Relaxed structures from a DFT study of Sn on Ge's site next to a vacancy of Si in SiGe (F-43m)

They can include metastable forms and reference structures, such as a clean host or a free molecule. Learned potentials proposed many of the starting structures, and made any amorphous part.

A periodic cell (Ge127Si127Sn), relaxed in r2SCAN:
255
Lattice="-11.0935 11.0935 11.0935 11.0935 -11.0935 11.0935 11.0935 11.0935 -11.0935" pbc="T T T"
Ge 11.087 11.089 -8.325
Si 12.474 9.702 -6.941
Si 9.7 12.477 -6.94
Ge 11.09 8.317 -5.553
Ge 8.311 11.093 -5.553
Ge 8.327 5.568 -5.52
Ge 5.546 8.318 -5.544
Si 12.476 6.93 -4.166
Si 4.158 9.709 -4.159
Si 9.697 9.705 -4.17
Si 6.929 12.482 -4.162
Si 4.153 4.177 -4.132
Si 9.714 4.168 -4.147
Si 6.934 6.947 -4.142
Ge 2.773 2.774 -2.767
Ge 8.325 2.778 -2.766
Ge 13.878 2.774 -2.762
Ge 16.638 5.534 -2.789
Ge 5.548 5.56 -2.758
Ge 11.097 5.55 -2.764
Ge 2.77 8.325 -2.772
Ge 8.32 8.331 -2.762
Ge 13.86 8.314 -2.783
Ge 5.543 11.097 -2.772
Ge 11.08 11.092 -2.789
Ge 8.316 13.868 -2.775
Si 4.158 1.382 -1.382
Si 9.709 1.388 -1.379
Si 15.263 1.385 -1.38
Si 1.381 4.161 -1.382
Si 6.934 4.163 -1.379
Si 12.482 4.161 -1.381
Si 4.156 6.945 -1.376
Si 9.707 6.936 -1.381
Si 15.246 6.913 -1.409
Si 6.932 9.716 -1.38
Si 12.459 9.7 -1.409
Si 4.153 12.485 -1.389
Si 4.149 18.026 -1.393
Ge 8.32 -0.002 0.001
Ge 13.874 0 0.007
Ge 5.544 2.774 0.001
Ge 11.096 2.775 0.004
Ge 16.645 2.775 0.004
Ge 13.869 5.548 0
Ge 2.767 5.553 0.001
Ge 8.321 5.55 0.004
Ge 5.547 8.328 0.007
Ge 11.095 8.322 0
Ge 2.767 11.102 0.004
Ge 8.322 11.098 0.004
Ge 5.543 13.874 -0.008
Ge 2.756 16.632 -0.003
Si 9.71 -1.389 1.389
Si 1.383 1.383 1.384
Si 6.935 1.389 1.389
Si 12.484 1.389 1.389
Si 18.031 1.385 1.385
Si 4.157 4.164 1.389
Si 9.724 4.178 1.388
Si 15.257 4.166 1.389
Si 1.378 6.943 1.392
Si 6.936 6.938 1.389
Si 12.528 6.981 1.384
Si 4.156 9.712 1.387
Si 9.712 9.711 1.389
Si 1.37 12.476 1.393
Si 6.931 12.484 1.385
Si 4.151 15.251 1.382
Si 1.349 17.99 1.391
Ge 13.874 -2.778 2.776
Ge 5.541 -0.006 2.768
Ge 11.097 0.001 2.773
Ge 16.638 -0.001 2.775
Ge 2.772 2.77 2.768
Ge 8.33 2.783 2.77
Ge 13.869 2.779 2.776
Ge 0.001 5.544 2.77
Ge 5.548 5.55 2.773
Ge 11.124 5.578 2.768
Ge -2.758 8.316 2.773
Ge 2.769 8.328 2.776
Ge 8.325 8.323 2.776
Ge -0.024 11.11 2.791
Ge 5.545 11.092 2.775
Ge 2.764 13.864 2.771
Ge -0.061 16.58 2.771
Ge 5.541 16.635 2.768
Ge 2.75 19.391 2.768
Si -4.088 9.807 4.1
Si 9.703 -4.159 4.158
Si 6.931 -1.387 4.155
Si 12.483 -1.387 4.158
Si 18.023 -1.391 4.156
Si 4.159 1.385 4.155
Si 9.711 1.392 4.158
Si 15.247 1.389 4.165
Si 1.388 4.157 4.157
Si 6.938 4.165 4.158
Si 12.488 4.175 4.16
Si -1.379 6.925 4.166
Si 4.16 6.937 4.159
Si 9.722 6.942 4.16
Si 1.378 9.713 4.161
Si 6.935 9.701 4.165
Si -1.381 12.517 4.2
Si 4.155 12.477 4.156
Si 6.93 15.248 4.154
Si -4.124 15.259 4.199
Si 1.38 15.251 4.162
Si -1.39 18.021 4.162
Si 4.154 18.021 4.153
Ge 5.542 -2.779 5.534
Ge 11.096 -2.773 5.541
Ge 2.767 -0.004 5.534
Ge 8.319 0.004 5.538
Ge -0.009 2.775 5.536
Ge 5.55 2.772 5.538
Ge 11.094 2.783 5.547
Ge 16.634 2.778 5.549
Ge 2.773 5.549 5.54
Ge 8.329 5.548 5.547
Ge -2.777 5.55 5.546
Ge 13.88 5.574 5.532
Ge 11.12 8.334 5.532
Ge 2.771 11.093 5.549
Ge 8.324 11.088 5.549
Ge 5.546 13.859 5.541
Ge 2.77 16.638 5.541
Ge 13.868 -5.546 5.55
Ge 13.855 0.002 5.558
Ge 0 8.322 5.551
Ge 5.548 8.308 5.558
Ge -2.73 11.101 5.578
Ge -5.539 13.91 5.578
Ge 0.021 13.874 5.574
Si 6.927 -4.171 6.918
Si 12.478 -4.156 6.936
Si 4.15 -1.396 6.917
Si 9.703 -1.385 6.925
Si 1.374 1.381 6.917
Si 6.927 1.38 6.93
Si -1.39 4.16 6.933
Si 4.161 4.157 6.925
Si 9.701 4.155 6.941
Si 15.245 4.172 6.929
Si 1.39 6.931 6.936
Si 6.938 6.912 6.95
Si 12.483 6.936 6.931
Si -4.158 6.972 6.902
Si 4.162 9.705 6.934
Si 9.718 9.699 6.929
Si -4.153 12.487 6.941
Si 6.934 12.476 6.931
Si 4.158 15.244 6.924
Si 12.458 1.392 6.95
Si -1.37 9.7 6.962
Si 1.4 12.481 6.952
Ge 11.093 -5.547 8.319
Ge 8.326 -2.788 8.292
Ge 5.532 -0.013 8.3
Ge 11.055 -0.001 8.345
Ge 2.758 2.78 8.291
Ge 8.307 2.762 8.328
Ge 13.853 2.781 8.325
Ge -0.001 5.546 8.319
Ge 5.546 5.509 8.345
Ge 11.09 5.544 8.321
Ge -5.55 5.57 8.298
Ge -2.773 8.32 8.327
Ge 2.778 8.317 8.322
Ge 8.327 8.306 8.325
Ge -5.541 11.099 8.321
Ge 0.013 11.095 8.336
Ge 5.55 11.09 8.321
Ge 8.321 13.864 8.319
Si 6.934 -6.934 9.704
Si 9.701 -4.156 9.706
Si 6.919 -1.417 9.676
Si 12.472 -1.377 9.71
Si -1.387 1.387 9.704
Si 4.129 1.375 9.676
Si 12.449 4.146 9.721
Si -4.164 4.173 9.693
Si 1.39 4.155 9.706
Si -1.386 6.928 9.712
Si 4.169 6.926 9.71
Si 9.691 6.902 9.722
Si -4.165 9.705 9.711
Si 1.398 9.703 9.718
Si 6.938 9.7 9.704
Si 12.479 9.697 9.701
Si 9.629 1.366 9.766
Si 6.911 4.082 9.767
Ge 11.09 -8.322 11.093
Ge 8.316 -5.543 11.093
Ge 5.528 -2.792 11.054
Ge 11.082 -2.76 11.088
Ge 2.754 -0.018 11.054
Ge 8.187 -0.029 11.142
Ge 5.52 2.638 11.143
Ge 0.003 2.77 11.093
Ge 11.046 2.757 11.117
Ge -2.776 5.543 11.093
Ge 2.787 5.535 11.088
Ge 8.302 5.499 11.117
Ge -5.555 8.314 11.092
Ge 0.006 8.314 11.094
Ge 5.554 8.313 11.097
Ge 11.085 8.303 11.09
Ge -8.327 11.086 11.092
Ge 8.327 11.09 11.085
Si 4.28 -1.266 12.413
Si 9.702 -6.933 12.478
Si 6.929 -4.145 12.47
Si 9.681 -1.368 12.49
Si 1.402 1.383 12.47
Si 9.59 4.044 12.534
Si 4.179 4.134 12.488
Si -1.387 4.156 12.478
Si -4.165 6.93 12.478
Si 1.395 6.925 12.485
Si 6.929 6.917 12.486
Si -6.947 9.693 12.479
Si 4.165 9.703 12.481
Si 9.704 9.698 12.476
Sn 6.096 0.549 13.368
Ge 2.864 -2.683 13.826
Ge 8.316 -8.318 13.866
Ge 5.552 -5.536 13.862
Ge 0.011 0.006 13.862
Ge 8.143 2.595 13.906
Ge -2.772 2.77 13.867
Ge 2.77 2.789 13.866
Ge -0.003 5.548 13.863
Ge 5.562 5.523 13.884
Ge -2.777 8.319 13.862
Ge 8.317 8.311 13.865
Si 4.179 -4.12 15.232
Si 1.426 -1.367 15.232
Si 4.259 1.459 15.193
Si 6.928 -6.929 15.252
Si -1.383 1.382 15.252
Si 1.379 4.168 15.26
Si 4.166 6.925 15.254
Ge 5.574 -2.696 16.574
Ge 2.85 0.027 16.574
Ge 0.003 2.77 16.639
Ge -2.772 5.538 16.63
Si 4.177 -1.37 18.007
Si 1.425 1.389 17.995
Si -1.387 4.158 18.027
Ge 2.781 -2.765 19.397
Ge 0.023 -0.003 19.391
Si -1.375 1.383 20.786

A periodic cell (Ge127Si127Sn), relaxed in HSE06:
255
Lattice="-11.1025 11.1025 11.1025 11.1025 -11.1025 11.1025 11.1025 11.1025 -11.1025" pbc="T T T"
Ge 11.091 11.097 -8.334
Si 12.476 9.705 -6.951
Si 6.938 9.708 -6.939
Si 9.708 12.488 -6.944
Ge 11.096 8.318 -5.558
Ge 8.322 11.101 -5.554
Ge 8.331 5.561 -5.519
Ge 5.551 8.319 -5.55
Ge 5.547 13.883 -5.548
Si 12.486 6.935 -4.167
Si 9.709 9.712 -4.169
Si 6.937 12.492 -4.164
Si 4.149 4.193 -4.11
Si 9.719 4.169 -4.141
Si 6.937 6.948 -4.143
Ge 2.766 2.781 -2.754
Ge 8.329 2.779 -2.758
Ge 13.887 2.778 -2.764
Ge 16.653 5.548 -2.788
Ge 11.107 5.556 -2.763
Ge 8.328 8.337 -2.764
Ge 13.875 8.324 -2.788
Ge 5.548 11.105 -2.776
Ge 11.098 11.102 -2.788
Ge 5.549 5.574 -2.744
Si 4.157 1.386 -1.375
Si 9.721 1.389 -1.374
Si 15.275 1.387 -1.382
Si 1.374 4.171 -1.376
Si 6.939 4.17 -1.374
Si 12.497 4.169 -1.379
Si 9.719 6.946 -1.379
Si 15.265 6.935 -1.403
Si 4.154 6.96 -1.369
Si 6.938 9.725 -1.382
Si 12.485 9.715 -1.403
Si 4.155 12.493 -1.391
Si 4.152 18.037 -1.387
Ge 8.333 -0.007 0.006
Ge 13.893 -0.002 0.011
Ge 5.544 2.782 0.006
Ge 11.11 2.78 0.007
Ge 16.66 2.78 0.002
Ge 2.753 5.575 0.005
Ge 8.331 5.56 0.007
Ge 13.887 5.561 0.001
Ge 5.548 8.343 0.011
Ge 11.112 8.337 0.001
Ge 2.763 11.113 0.003
Ge 8.33 11.11 0.002
Ge 5.547 13.88 -0.006
Ge 2.755 16.641 -0.001
Si 1.379 1.385 1.386
Si 6.939 1.389 1.389
Si 12.5 1.39 1.39
Si 18.045 1.387 1.387
Si 4.15 4.178 1.389
Si 9.737 4.186 1.39
Si 15.275 4.173 1.388
Si 6.941 6.949 1.39
Si 1.354 6.974 1.39
Si 12.548 6.997 1.387
Si 4.155 9.727 1.391
Si 9.724 9.725 1.388
Si 1.364 12.488 1.393
Si 6.938 12.494 1.387
Si 4.152 15.258 1.384
Si 1.331 17.986 1.393
Ge 5.541 -0.01 2.767
Ge 11.111 -0.002 2.771
Ge 16.657 -0.002 2.778
Ge 2.771 2.775 2.769
Ge 8.338 2.787 2.769
Ge 13.887 2.782 2.774
Ge 0 5.554 2.773
Ge 5.549 5.56 2.771
Ge 11.14 5.59 2.768
Ge -2.758 8.332 2.777
Ge 2.763 8.34 2.777
Ge 8.333 8.337 2.774
Ge -0.037 11.122 2.79
Ge 5.548 11.107 2.778
Ge 2.762 13.873 2.775
Ge -0.089 16.566 2.774
Ge 5.545 16.643 2.769
Ge 2.739 19.394 2.768
Si 6.936 -1.391 4.151
Si 12.498 -1.392 4.158
Si 4.16 1.386 4.151
Si 9.722 1.392 4.153
Si 15.266 1.39 4.165
Si -4.166 4.171 4.166
Si 1.387 4.163 4.157
Si 6.943 4.171 4.153
Si 12.506 4.181 4.156
Si -1.377 6.938 4.165
Si 4.159 6.947 4.158
Si 9.731 6.955 4.156
Si 1.369 9.723 4.162
Si 6.941 9.716 4.165
Si -4.074 9.761 4.174
Si -1.393 12.503 4.219
Si 4.156 12.49 4.163
Si -4.151 15.261 4.219
Si 1.372 15.255 4.167
Si 6.936 15.26 4.158
Si -1.399 18.026 4.167
Si 4.153 18.028 4.151
Ge 5.545 -2.786 5.528
Ge 11.106 -2.776 5.541
Ge 2.764 -0.006 5.528
Ge 8.326 0.003 5.532
Ge -0.007 2.778 5.541
Ge 5.554 2.776 5.532
Ge 11.111 2.786 5.536
Ge 2.774 5.555 5.541
Ge 8.336 5.561 5.536
Ge 13.891 5.576 5.539
Ge 11.127 8.341 5.539
Ge 5.549 13.874 5.549
Ge 2.767 16.648 5.545
Ge 13.879 -5.549 5.561
Ge 13.874 0 5.553
Ge -2.776 5.56 5.551
Ge 0.001 8.328 5.561
Ge 5.551 8.323 5.553
Ge -2.725 11.094 5.622
Ge 2.767 11.103 5.553
Ge 8.332 11.099 5.554
Ge -5.561 13.93 5.621
Ge 0.009 13.883 5.583
Si 9.716 -6.937 6.938
Si 6.933 -4.17 6.92
Si 12.487 -4.157 6.942
Si 4.148 -1.403 6.903
Si 9.713 -1.385 6.92
Si 15.263 -1.388 6.938
Si 1.381 1.382 6.92
Si 6.935 1.385 6.919
Si 12.478 1.394 6.939
Si -1.387 4.165 6.938
Si 4.165 4.162 6.92
Si 9.72 4.17 6.919
Si 15.259 4.174 6.938
Si 1.394 6.936 6.942
Si 6.945 6.928 6.939
Si 12.494 6.943 6.937
Si -4.159 6.963 6.929
Si -6.926 9.728 6.939
Si 4.163 9.712 6.938
Si 9.725 9.708 6.938
Si 6.94 12.488 6.938
Si 4.16 15.261 6.933
Si -1.359 9.7 6.992
Si -4.16 12.494 6.96
Si 1.396 12.489 6.96
Ge 8.328 -8.327 8.325
Ge 11.098 -5.544 8.329
Ge 8.332 -2.78 8.295
Ge 13.87 -2.767 8.331
Ge 5.532 -0.019 8.276
Ge 11.078 0 8.325
Ge -2.776 2.777 8.325
Ge 2.771 2.781 8.295
Ge 8.33 2.78 8.295
Ge 13.863 2.781 8.33
Ge 0.007 5.547 8.329
Ge 5.551 5.527 8.325
Ge 11.099 5.548 8.322
Ge -5.554 5.564 8.318
Ge -8.323 8.331 8.321
Ge -2.771 8.318 8.348
Ge 2.784 8.319 8.331
Ge 8.332 8.312 8.33
Ge -5.547 11.107 8.343
Ge 5.553 11.099 8.327
Ge 0.022 11.1 8.358
Si 6.94 -6.935 9.711
Si 9.703 -4.149 9.713
Si 6.921 -1.397 9.666
Si 12.475 -1.372 9.715
Si -1.384 1.39 9.711
Si 4.154 1.37 9.666
Si 9.662 1.386 9.719
Si 6.936 4.111 9.72
Si -4.165 4.169 9.708
Si 1.402 4.152 9.713
Si 12.457 4.15 9.727
Si -1.38 6.926 9.727
Si 4.178 6.924 9.715
Si 9.701 6.906 9.727
Si -4.166 9.709 9.727
Si 1.409 9.706 9.733
Si 6.942 9.707 9.711
Si 12.485 9.703 9.715
Ge 11.092 -8.325 11.107
Ge 8.321 -5.541 11.102
Ge 5.551 -2.773 11.069
Ge 11.052 -2.722 11.1
Ge 2.777 0 11.069
Ge 8.15 0.083 11.083
Ge 5.634 2.599 11.083
Ge 0.01 2.77 11.102
Ge 11.051 2.756 11.117
Ge -2.774 5.542 11.107
Ge 2.829 5.501 11.1
Ge 8.306 5.5 11.117
Ge -5.56 8.317 11.106
Ge 0.023 8.305 11.107
Ge 5.561 8.315 11.105
Ge 11.09 8.306 11.101
Ge -8.337 11.094 11.106
Ge 8.328 11.098 11.097
Si 4.294 -1.257 12.431
Si 9.706 -6.933 12.491
Si 6.938 -4.142 12.485
Si 9.626 -1.303 12.486
Si 1.409 1.388 12.485
Si 9.561 4.01 12.533
Si 4.248 4.075 12.486
Si -1.382 4.156 12.491
Si -4.167 6.931 12.489
Si 1.422 6.906 12.492
Si 6.936 6.916 12.495
Si -6.961 9.693 12.491
Si -1.374 9.702 12.491
Si 4.175 9.707 12.494
Si 9.707 9.704 12.486
Sn 6.014 0.463 13.638
Ge 8.322 -8.323 13.879
Ge 5.56 -5.537 13.875
Ge 2.875 -2.676 13.851
Ge 0.014 0.009 13.875
Ge 8.105 2.554 13.95
Ge -2.772 2.771 13.879
Ge 2.78 2.793 13.879
Ge 5.57 5.515 13.892
Ge 0.002 5.551 13.875
Ge -2.777 8.323 13.871
Ge 2.789 8.315 13.879
Ge 8.321 8.313 13.877
Si 4.186 -4.126 15.253
Si 1.425 -1.365 15.253
Si -1.381 1.385 15.268
Si 4.209 1.477 15.276
Si 1.386 4.175 15.268
Si -1.389 6.939 15.26
Si 4.171 6.921 15.265
Ge 5.57 -2.726 16.629
Ge 2.825 0.02 16.629
Ge -2.773 5.545 16.644
Ge 0.008 2.776 16.654
Si 1.411 1.393 18.032
Ge 0.012 -0.002 19.421
Si -1.383 1.387 20.81

A periodic cell (Ge127Si127Sn, net moment 2 μB), relaxed in HSE06:
255
Lattice="-11.1025 11.1025 11.1025 11.1025 -11.1025 11.1025 11.1025 11.1025 -11.1025" pbc="T T T"
Ge 11.1 11.1 -8.329
Si 12.488 9.712 -6.942
Si 9.711 12.488 -6.942
Ge 11.1 8.325 -5.555
Ge 8.32 11.103 -5.555
Ge 8.332 5.561 -5.543
Si 9.714 4.164 -4.161
Si 6.935 6.944 -4.157
Si 12.486 6.935 -4.168
Si 4.16 9.717 -4.161
Si 9.706 9.713 -4.171
Si 6.935 12.492 -4.164
Si 4.155 4.181 -4.142
Ge 2.775 2.776 -2.773
Ge 8.326 2.776 -2.775
Ge 13.881 2.775 -2.772
Ge 16.653 5.539 -2.786
Ge 5.551 5.562 -2.764
Ge 11.102 5.551 -2.773
Ge 2.774 8.331 -2.774
Ge 8.326 8.33 -2.772
Ge 13.873 8.322 -2.78
Ge 5.548 11.105 -2.774
Ge 11.09 11.103 -2.786
Ge 8.323 13.878 -2.775
Si 9.714 1.388 -1.385
Si 15.269 1.385 -1.385
Si 1.385 4.161 -1.385
Si 6.939 4.164 -1.385
Si 12.488 4.161 -1.386
Si 18.042 4.161 -1.388
Si 4.161 6.947 -1.379
Si 9.712 6.937 -1.385
Si 15.257 6.918 -1.405
Si 1.385 9.718 -1.384
Si 6.936 9.718 -1.385
Si 12.468 9.706 -1.405
Si 4.159 12.495 -1.389
Si 9.711 12.491 -1.388
Ge 8.324 0 0
Ge 13.881 0.001 0.006
Ge -0.001 2.773 0
Ge 5.551 2.773 0
Ge 11.102 2.776 0.003
Ge 16.653 2.776 0.002
Ge 2.778 5.548 0
Ge 13.877 5.549 0
Ge 8.327 5.551 0.003
Ge 0.009 8.319 -0.006
Ge 5.552 8.331 0.006
Ge 11.1 8.326 0
Ge 2.773 11.106 0.003
Ge 8.327 11.103 0.002
Ge 5.549 13.886 -0.008
Ge 2.765 16.65 -0.006
Si 9.711 -1.385 1.39
Si 15.268 -1.389 1.391
Si 1.388 1.384 1.386
Si 6.941 1.39 1.39
Si 12.49 1.39 1.392
Si 18.043 1.386 1.386
Si -1.388 4.161 1.387
Si 4.166 4.161 1.39
Si 9.729 4.178 1.391
Si 15.266 4.164 1.391
Si 1.393 6.933 1.392
Si 6.94 6.94 1.392
Si 12.529 6.978 1.385
Si -1.383 9.696 1.393
Si 4.162 9.717 1.391
Si 9.715 9.715 1.391
Si 1.379 12.485 1.394
Si 6.937 12.493 1.386
Si 4.159 15.267 1.383
Si 1.362 18.017 1.386
Ge 8.32 -2.772 2.775
Ge 13.876 -2.774 2.779
Ge 5.547 -0.003 2.775
Ge 11.1 0.003 2.779
Ge 16.65 0.001 2.779
Ge 2.779 2.769 2.775
Ge 8.334 2.784 2.777
Ge 13.875 2.779 2.781
Ge 19.427 2.776 2.776
Ge 0.01 5.539 2.776
Ge 5.553 5.55 2.779
Ge 11.127 5.577 2.775
Ge -2.742 8.302 2.781
Ge 2.777 8.326 2.779
Ge 8.329 8.325 2.781
Ge -0.005 11.096 2.782
Ge 5.552 11.099 2.779
Ge 2.773 13.875 2.772
Ge 8.327 13.876 2.776
Ge -0.041 16.613 2.777
Ge 5.548 16.652 2.773
Ge 2.759 19.414 2.773
Si 9.706 -4.156 4.165
Si 15.262 -4.162 4.167
Si 6.936 -1.385 4.165
Si 12.488 -1.385 4.166
Si 18.038 -1.389 4.161
Si 4.165 1.385 4.165
Si 9.715 1.392 4.168
Si 15.257 1.389 4.172
Si 1.395 4.155 4.165
Si 6.943 4.165 4.168
Si 12.494 4.174 4.169
Si 18.038 4.164 4.163
Si -1.371 6.917 4.172
Si 4.166 6.937 4.166
Si 9.725 6.943 4.169
Si 1.388 9.711 4.167
Si 6.939 9.706 4.172
Si -1.383 12.485 4.182
Si 4.162 12.488 4.161
Si 9.715 12.487 4.163
Si -4.169 15.272 4.182
Si 1.385 15.262 4.161
Si 6.936 15.263 4.16
Si -1.392 18.039 4.161
Si 4.16 18.039 4.161
Ge 5.548 -2.777 5.549
Ge 2.774 -0.003 5.549
Ge -0.004 2.775 5.548
Ge 13.889 5.574 5.54
Ge 11.125 8.338 5.54
Ge 5.552 13.872 5.548
Ge 2.774 16.652 5.548
Ge 13.873 -5.547 5.556
Ge 11.1 -2.772 5.553
Ge 16.65 -2.774 5.553
Ge 8.324 0.004 5.554
Ge 13.862 0.003 5.567
Ge 5.554 2.773 5.554
Ge 11.098 2.782 5.561
Ge 16.648 2.779 5.554
Ge -2.776 5.549 5.552
Ge 2.779 5.549 5.553
Ge 8.333 5.548 5.561
Ge 0.004 8.322 5.556
Ge 5.553 8.311 5.567
Ge -2.743 11.097 5.576
Ge 2.777 11.1 5.553
Ge 8.329 11.097 5.554
Ge -5.557 13.912 5.576
Ge 0.009 13.884 5.559
Si 9.712 -6.941 6.941
Si 6.935 -4.169 6.934
Si 12.486 -4.159 6.943
Si 4.16 -1.391 6.938
Si 9.71 -1.385 6.941
Si 1.381 1.384 6.934
Si 6.933 1.382 6.948
Si -1.391 4.161 6.941
Si 4.166 4.16 6.942
Si 15.26 4.174 6.935
Si 1.392 6.935 6.943
Si 12.493 6.942 6.937
Si -4.161 6.978 6.9
Si 4.166 9.712 6.941
Si 9.725 9.709 6.935
Si -4.16 12.494 6.933
Si 1.392 12.486 6.945
Si 6.94 12.487 6.939
Si 4.161 15.257 6.932
Si 12.465 1.389 6.964
Si 9.703 4.153 6.961
Si 6.94 6.914 6.964
Si -1.371 9.706 6.961
Ge 11.102 -5.554 8.327
Ge 8.332 -2.783 8.317
Ge 5.544 -0.006 8.332
Ge 2.767 2.781 8.317
Ge 13.868 2.782 8.331
Ge 11.1 5.549 8.329
Ge -5.551 5.577 8.302
Ge -0.003 5.551 8.327
Ge -2.776 8.326 8.329
Ge 2.779 8.325 8.329
Ge 8.333 8.317 8.331
Ge -5.547 11.108 8.322
Ge 0.01 11.103 8.339
Ge 5.553 11.1 8.329
Ge 8.327 13.875 8.327
Ge 11.061 -0.001 8.368
Ge 8.309 2.759 8.358
Ge 5.55 5.511 8.368
Si 9.714 -4.166 9.715
Si 6.934 -1.407 9.709
Si 4.144 1.383 9.709
Si -4.167 4.178 9.7
Si 1.385 4.163 9.715
Si 12.468 4.153 9.726
Si -6.945 6.943 9.704
Si -1.391 6.937 9.717
Si 4.166 6.937 9.719
Si 9.703 6.918 9.726
Si -4.167 9.715 9.714
Si 1.395 9.713 9.723
Si 6.943 9.711 9.714
Si -6.939 12.487 9.714
Si 9.636 1.362 9.793
Si 6.912 4.085 9.793
Ge 8.326 -5.552 11.103
Ge 5.545 -2.8 11.069
Ge 2.751 -0.005 11.069
Ge -0.001 2.775 11.103
Ge 11.071 2.759 11.12
Ge 8.309 5.521 11.12
Ge -2.779 5.551 11.102
Ge 2.767 5.561 11.097
Ge -5.557 8.325 11.1
Ge -0.004 8.33 11.103
Ge 5.554 8.325 11.105
Ge 11.098 8.317 11.096
Ge -8.33 11.097 11.1
Ge 8.334 11.101 11.095
Ge 8.218 -0.038 11.211
Ge 5.513 2.667 11.211
Si 4.247 -1.304 12.41
Si 6.943 -4.158 12.486
Si 1.393 1.392 12.486
Si 9.636 4.085 12.517
Si -1.391 4.164 12.49
Si 4.144 4.169 12.495
Si -4.168 6.94 12.489
Si 1.381 6.944 12.494
Si 6.933 6.931 12.496
Si -6.948 9.706 12.49
Si 9.715 9.711 12.486
Sn 6.023 0.473 13.405
Ge 2.85 -2.701 13.849
Ge 5.556 -5.546 13.873
Ge 0.005 0.005 13.873
Ge 8.218 2.667 13.916
Ge 2.751 2.809 13.884
Ge 5.544 5.546 13.885
Ge -0.013 5.562 13.878
Ge 8.324 8.325 13.875
Si 4.182 -4.132 15.247
Si 1.419 -1.369 15.247
Si 7.019 -1.304 15.182
Si 4.247 1.468 15.182
Si 1.366 4.181 15.274
Ge 5.58 -2.701 16.579
Ge 2.85 0.029 16.579
Ge -0.003 2.776 16.654
Ge -2.777 5.548 16.651
Si 4.182 -1.369 18.01
Si 1.426 1.391 18.003
Ge 2.787 -2.764 19.407
Ge 0.025 0.001 19.404
Si 1.391 -1.393 20.807
Si -1.374 1.385 20.803
